First-principles data

crystal; symmetry; system; method; remark; density of states within about 0.2 eV of the Fermi level [states/eV per atom]
ε-Ag3Sn; Pmmn, No. 59; (100) surface plane, t_film = 12.2 Å; GGA-PBE; -; 0.286
Mo3CrN4; P-3m1, No. 164; (10-10) surface plane, t_film = 7.4 Å; DFT-LDA; doubtful; 0.723